Task: estimate the r2SCAN on r2SCAN+rVV10 geometries result for intact adsorbed acetylacetone (enol) on clean Pt(111) surface (surface coverage 0.94 nm⁻²).
Answer: WF after adsorption 4.70 eV

Task: estimate the r2SCAN on r2SCAN+rVV10 geometries result for intact adsorbed O3 on clean, distorted cubic TaN(100) surface (surface coverage 0.65 nm⁻²) (remark: the thin slab distorts; the surface is metastable, as it has a lower form; at best metastable, as a reacted form is lower).
Answer: WF after adsorption 3.87 eV

Task: estimate the r2SCAN on r2SCAN+rVV10 geometries result for reacted SbH3 (split into H2Sb (on Cu) and H (on Cu)) on clean Cu(111) surface (surface coverage 1.14 nm⁻²) (remark: other products may be lower).
Answer: WF after adsorption 4.48 eV